Simulation summary

Formula  Space group  Case  Functional  Remark  Result
Sr5Bi2SnO12 (strontium bismuth tin oxide)  #14  Na dopant on a Sr site  r2SCAN, against HSE06's band edges  -  EC − ED 1.39 eV; acceptor level above the VBM 1.01 eV; ionization energy of the deepest defect level, measured from the nearer band edge 1.01 eV
CuGa2(SeO3)4  #14  -  r2SCAN+U+rVV10  the magnetic order is undecided  maximum on-site magnetic moment 0.73 μ_B; magnetization 0.00 T; FM stabilisation energy against the most favourable competing order 0.0 meV per magnetic atom
Sr11Ta3O18 (strontium tantalum oxide)  #147  (11-20) surface plane  r2SCAN  on (11−20), C next to Sr, H to O and Sr  dissociative adsorption barrier of gas-phase CH4 (r2SCAN) 0.71 eV; Ea(CH4* dissociation, r2SCAN) 0.93 eV; r2SCAN transition-state energy for CH4 dissociation 0.71 eV
Ga2GeS  #115  (101) surface plane  r2SCAN  may be polar  surface energy 0.73 J m⁻²
CdZnSb2 (cadmium zinc antimonide)  #19  -  r2SCAN+rVV10  -  enthalpy of formation -0.05 eV per atom
AgIn3As2Se2  #115  neutral Se vacancy, Se-rich  r2SCAN+rVV10  -  formation energy 2.21 eV
BaZn3O4 (barium zinc oxide)  #152  -  r2SCAN+rVV10  -  modulus of elasticity in shear 46 GPa; E-modulus 123 GPa
La4NiAg  F-43m  -  r2SCAN  -  enthalpy of formation -0.19 eV per atom
Ba8Pd15B  R3m  interstitial H  r2SCAN  -  M_tot(host cell + one H atom) − M_tot(host cell) 0.00 μ_B
LiAgBeSiS4  I-4  (211) surface  r2SCAN  -  surface energy 0.57 J m⁻²
CuAu-type InGaP2  -  -  r2SCAN+rVV10  -  degree of elongation of the equilibrium particle shape 1.01; flatness of the equilibrium crystal shape 1; dominant facet family's share of the equilibrium crystal shape (ECS) area 63 %; mean specific surface energy of the Wulff polyhedron 0.93 J m⁻²; nanoparticle formation energy (size 5 nm) -0.236 eV per atom; sphericity (Wulff construction) 0.93
Ta3NbSi2  Fmm2  (113) surface  r2SCAN  -  surface energy 2.69 J m⁻²